tetragonal rutile tin(IV) oxide, aluminum-on-tin substitution adjacent to a nitrogen-on-oxygen substitution, charge -1, spin 1/2, about C2v symmetry, nucleus: Sn with 5 O at 2.07 to 2.09 Å and 1 N at 2.11 Å, 2.11 Å from the atom with the most spin, mean of 2 alike; PBEsol on HSE06 geometries (remark: the isotropic part lacks core polarization); isotropic ¹¹⁹Sn hyperfine coupling constant A$_{iso}$: 486 MHz; A$_{dip}$(¹¹⁹Sn) (A∥ = A$_{iso}$ + 2A_dip): 9.00 MHz